DFT results

Crystal & Space group & Theory & Phonon energy ħω below which 50% of the resistivity ρ(77 K) arises [meV] \\
\hline
PdGa5 & I4/mcm & r²SCAN & 9.2 \\